Calculated properties

4H-SiC (P63mc), S on C's site, 4H polytype, charge +1, spin 1/2, on the hexagonal site of C, about Cs symmetry, nucleus: S with 4 Si at 2.18 to 2.31 Å, part of the defect, 2.31 Å from the atom with the most spin; r2SCAN on HSE06 geometries; ³³S nuclear quadrupole coupling constant 5.03 MHz; local spin population from Voronoi analysis 0.024 electrons
diamond cubic Si, pair made of substitutional S and substitutional As, charge 0, spin 1/2, about Cs symmetry, nucleus: S with 3 Si at 2.28 to 2.31 Å, part of the defect, 2.3 Å from the atom with the most spin; r2SCAN on HSE06 geometries (remark: the cell is far too small for this state); ³³S nuclear quadrupole coupling constant 29.7 MHz; local spin population from Voronoi analysis 0.024 electrons